Q: What does ωB97X-D3(BJ) give for the gas-phase proton-transfer reaction Ir(NH2)F5 + NH3 → Ir(NH2)2F4 + HF?
A: The length of the reacting Ir–F bond in the first reactant is 1.86 Å, the MBO of the reacting Ir–F bond in reactant 1 is 0.86, the Hirshfeld charge of Ir in the first reactant is 0.74 e, the second reactant's reacting H–N bond length is 1.01 Å and the H–N Mayer bond order in the second reactant (reacting bond) is 1.00.